r2SCAN+U and HSE06 predicts that FePO4 (Pbca, No. 61) has a band center of the strongest IR absorption of 1013 cm⁻¹, a maximum IR mode intensity of 1442 km/mol, a total integrated IR intensity of 5976 km/mol and a highest LO frequency of the IR-active modes of 1185 cm⁻¹.
r2SCAN and HSE06 predicts that SrCu2F6 (C2/m) has a band center of the strongest IR absorption of 450 cm⁻¹, a maximum IR mode intensity of 469 km/mol, a total integrated IR intensity of 1782 km/mol and a highest LO frequency of the IR-active modes of 553 cm⁻¹.
r2SCAN gives Sr2FeH6 (Fm-3m, No. 225) a band center of the strongest IR absorption of 1509 cm⁻¹, a maximum IR mode intensity of 4157 km/mol, a total integrated IR intensity of 5768 km/mol and a highest LO frequency of the IR-active modes of 1567 cm⁻¹.
r2SCAN+rVV10 and r2SCAN predicts that rocksalt PbPo has a band center of the strongest IR absorption of 19 cm⁻¹, a maximum IR mode intensity of 1260 km/mol, a total integrated IR intensity of 1260 km/mol and a highest LO frequency of the IR-active modes of 93 cm⁻¹.
r2SCAN+rVV10 and r2SCAN gives YBiSe3 (P2_1/m, No. 11) a band center of the strongest IR absorption of 111 cm⁻¹, a maximum IR mode intensity of 387 km/mol, a total integrated IR intensity of 1876 km/mol and a highest LO frequency of the IR-active modes of 237 cm⁻¹.
r2SCAN predicts that Li2WO4 (R-3, No. 148) has a band center of the strongest IR absorption of 834 cm⁻¹, a maximum IR mode intensity of 1257 km/mol, a total integrated IR intensity of 3566 km/mol and a highest LO frequency of the IR-active modes of 957 cm⁻¹.
r2SCAN+rVV10 and r2SCAN predicts that Tl2HgSnSe4 (I-42m) has a band center of the strongest IR absorption of 140 cm⁻¹, a maximum IR mode intensity of 421 km/mol, a total integrated IR intensity of 1495 km/mol and a highest LO frequency of the IR-active modes of 248 cm⁻¹.
r2SCAN gives Na2SiO3 (Cmc2_1, No. 36) a band center of the strongest IR absorption of 1022 cm⁻¹, a maximum IR mode intensity of 602 km/mol, a total integrated IR intensity of 2718 km/mol and a highest LO frequency of the IR-active modes of 1107 cm⁻¹.
r2SCAN gives LiH (Fm-3m) a band center of the strongest IR absorption of 606 cm⁻¹, a maximum IR mode intensity of 3332 km/mol, a total integrated IR intensity of 3332 km/mol and a highest LO frequency of the IR-active modes of 1125 cm⁻¹. Experiment gives it a zone-centre LO phonon of 1109 cm⁻¹ (7Li isotope, infrared reflectivity).
r2SCAN+U and HSE06 predicts that VAs2O7 (P2_1, No. 4) has a band center of the strongest IR absorption of 767 cm⁻¹, a maximum IR mode intensity of 1966 km/mol, a total integrated IR intensity of 12124 km/mol and a highest LO frequency of the IR-active modes of 985 cm⁻¹.
r2SCAN+U and HSE06 predicts that Mg2VWO6 (P1, No. 1) has a band center of the strongest IR absorption of 477 cm⁻¹, a maximum IR mode intensity of 1273 km/mol, a total integrated IR intensity of 11038 km/mol and a highest LO frequency of the IR-active modes of 811 cm⁻¹.
r2SCAN gives HgBeS2 (Cm, No. 8) a band center of the strongest IR absorption of 441 cm⁻¹, a maximum IR mode intensity of 385 km/mol, a total integrated IR intensity of 2116 km/mol and a highest LO frequency of the IR-active modes of 591 cm⁻¹.
r2SCAN predicts that TlSb4F13 (I-4, No. 82) has a band center of the strongest IR absorption of 450 cm⁻¹, a maximum IR mode intensity of 1464 km/mol, a total integrated IR intensity of 5416 km/mol and a highest LO frequency of the IR-active modes of 584 cm⁻¹.
r2SCAN+rVV10 and r2SCAN predicts that TlSmTe2 (R-3m, No. 166) has a band center of the strongest IR absorption of 105 cm⁻¹, a maximum IR mode intensity of 553 km/mol, a total integrated IR intensity of 801 km/mol and a highest LO frequency of the IR-active modes of 161 cm⁻¹.
r2SCAN and HSE06 gives InRuF6 (R-3, No. 148) a band center of the strongest IR absorption of 515 cm⁻¹, a maximum IR mode intensity of 1120 km/mol, a total integrated IR intensity of 2222 km/mol and a highest LO frequency of the IR-active modes of 624 cm⁻¹.
r2SCAN gives HfGe2O6 (C2/c, No. 15) a band center of the strongest IR absorption of 672 cm⁻¹, a maximum IR mode intensity of 1348 km/mol, a total integrated IR intensity of 7150 km/mol and a highest LO frequency of the IR-active modes of 996 cm⁻¹.